Computed values

[r²SCAN+rVV10] film of Mo (110) on NaCl (001) (rock salt structure): spacing = 2.93 Å
[r²SCAN with HSE06 band edges] Cr on CdS(10-10) (remark: this method failed a lab check: a barrier's change between two contacts on one III–V crystal; this method failed a lab check: a barrier's change between two nitrides or other such compounds on Si or Ge): electron barrier = 0.00278 eV, hole barrier = 2.16 eV
[HSE06 + spin-orbit coupling] GaN–AlN heterointerface, (10−10) orientation, at the in-plane lattice constant of Al0.5Ga0.5N: electron barrier from the first layer into the second = 1.19 eV, theoretical first layer's gap = 3.38 eV, theoretical second layer's gap = 5.47 eV [measured: the interface of AlN with GaN: conduction band offset 1.75 eV (in size, approximate value)]
[r²SCAN+rVV10 with HSE06 band edges] YCuO2 (11-22) (P63/mmc)/InAs (100) (F-43m) heterostructure: valence offset (film less substrate) = -1.73 eV, conduction offset (film less substrate) = 1.91 eV
[r²SCAN+rVV10] BAs (110) (F-43m)/PbClF (001) (P4/nmm) junction: work of separation = 0.170 J/m², shortest distance across = 1.99 Å, interface dipole = 0.685 eV
[DFT (r2SCAN)] CaPtGa4 (Cmcm): volume = 18.4 Å³ per atom
[r²SCAN+rVV10] Pmc21 AlInN2(100) [wurtzite (11-20)] on P2/c Lu2WO6(100): work of separation = 1.89 J/m², shortest distance across = 1.79 Å, interface dipole = 0.830 eV
[r²SCAN+rVV10] Ga2O3 (100) (C2/m)/CuAlO2 (01-12) (R-3m) junction: work of separation = 1.38 J/m², shortest distance across = 1.91 Å, interface dipole = -0.703 eV